DFT results

* Bi impurity at the fcc Cu Σ9[1-10](111)/(-1-15) asymmetric tilt grain boundary, Cu substitutional site, 1.2 Å off the boundary plane, 1 solute/1.00 nm²: r²SCAN (remark: this method missed its lab check) dopant or impurity segregation energy, bulk Cu substitutional site as zero (negative if trapped) -0.71 eV